Simulation summary

Calculations on Nb4W8TaMo [Amm2] with PET-OMat-S (machine-learned potential) yield a G_VRH of 88.57 GPa, a Young's modulus E in the Hill approximation of 237.2 GPa, a highest Γ-point phonon frequency of the simulation cell of 276.6 cm-1, an energy of mixing ΔE_mix (reference states: Nb2W4Mo and Nb2W4Ta, both in space group Fmm2) of -15.46 meV atom⁻¹, an isotropic Poisson ratio (VRH) of 0.339 and a polycrystalline longitudinal sound velocity of 4.931 km s⁻¹.
Calculations on zinc-blende indium nitride with AM05 (remark: doubtful) yield a G_VRH of 48.49 GPa, a Young's modulus E in the Hill approximation of 128.6 GPa, a stiffness matrix element C11 of 157.3 GPa, a stiffness matrix element C12 of 106.5 GPa, a stiffness matrix element C44 of 74.60 GPa and an isotropic Poisson ratio (VRH) of 0.326.
With MACE-MPA-0 (machine-learned potential), we obtain for Ti3NbCN3 [R3m] a G_VRH of 161.1 GPa, a Young's modulus E in the Hill approximation of 403.1 GPa, a stiffness matrix element C11 of 471.4 GPa, a stiffness matrix element C12 of 157.8 GPa, a stiffness matrix element C13 of 182.0 GPa and a stiffness matrix element C33 of 444.8 GPa.
With MACE-MPA-0 (machine-learned potential), we obtain for SnGeSi4O12 [C2] a G_VRH of 64.46 GPa, a Young's modulus E in the Hill approximation of 160.4 GPa, a highest Γ-point phonon frequency of the simulation cell of 1088 cm-1, an energy of mixing ΔE_mix (reference states: SnSi2O6 and GeSi2O6, both in space group C2/c) of 6.615 meV atom⁻¹, an isotropic Poisson ratio (VRH) of 0.245 and a polycrystalline longitudinal sound velocity of 7.071 km s⁻¹.
With MACE-MPA-0 (machine-learned potential), we obtain for HfZrNbGeO8 [P222] a G_VRH of 85.63 GPa, a Young's modulus E in the Hill approximation of 227.1 GPa, a highest Γ-point phonon frequency of the simulation cell of 682.1 cm-1, an energy of mixing ΔE_mix (reference states: HfZrNb2O8 and HfZrGe2O8, both in space group P422) of -73.47 meV atom⁻¹, an isotropic Poisson ratio (VRH) of 0.326 and a polycrystalline longitudinal sound velocity of 6.794 km s⁻¹.
With revPBE, we obtain for RbKTc2O8 [I-4] a G_VRH of 6.17 GPa, a Young's modulus E in the Hill approximation of 15.99 GPa, a highest Γ-point phonon frequency of the simulation cell of 912.5 cm-1, an energy of mixing ΔE_mix (reference states: KTcO4 and RbTcO4, both in space group I41/a) of 1.656 meV atom⁻¹, an isotropic Poisson ratio (VRH) of 0.295 and a polycrystalline longitudinal sound velocity of 2.692 km s⁻¹.
Calculations on LaYGeI2 [P2/m] with PET-OMAD-S+D3(BJ) (machine-learned potential) yield a G_VRH of 13.97 GPa, a Young's modulus E in the Hill approximation of 36.37 GPa, a highest Γ-point phonon frequency of the simulation cell of 193.9 cm-1, an energy of mixing ΔE_mix (reference states: La2GeI2 and Y2GeI2, both in space group R-3m) of 10.24 meV atom⁻¹ and an isotropic Poisson ratio (VRH) of 0.302.
Calculations on LiCuIn2F8 [C2/m] with rev-vdW-DF2 (remark: doubtful) yield a G_VRH of 15.78 GPa, a Young's modulus E in the Hill approximation of 42.83 GPa, a highest Γ-point phonon frequency of the simulation cell of 432.5 cm-1, an isotropic Poisson ratio (VRH) of 0.357, a polycrystalline longitudinal sound velocity of 3.908 km s⁻¹ and a polycrystalline transverse sound velocity of 1.841 km s⁻¹.
With GGA-PBE, we obtain for In5AlAs6 [Cm] a G_VRH of 26.55 GPa, a Young's modulus E in the Hill approximation of 67.87 GPa, an isotropic Poisson ratio (VRH) of 0.278 and a hardness (Vickers, empirical estimate) of 4.009 GPa.
Calculations on Zr2Sn2S7Se [P3m1] with PET-OMat-S+D3(BJ) (machine-learned potential) yield a G_VRH of 23.54 GPa, a Young's modulus E in the Hill approximation of 58.59 GPa, a stiffness matrix element C11 of 128.9 GPa, a stiffness matrix element C12 of 33.33 GPa, a stiffness matrix element C13 of 10.47 GPa and a stiffness matrix element C33 of 40.02 GPa.
With PET-MAD-S 1.6 (machine-learned potential), we obtain for Sb2GaAl2As5 [Cm] a G_VRH of 20.66 GPa, a Young's modulus E in the Hill approximation of 53.95 GPa and a highest Γ-point phonon frequency of the simulation cell of 363.4 cm-1.
Calculations on InGaPAs [P3m1] with PET-OMat-S (machine-learned potential) yield a G_VRH of 31.35 GPa, a Young's modulus E in the Hill approximation of 79.56 GPa, a stiffness matrix element C11 of 99.31 GPa, a stiffness matrix element C12 of 40.31 GPa, a stiffness matrix element C13 of 27.34 GPa and a stiffness matrix element C33 of 128.3 GPa.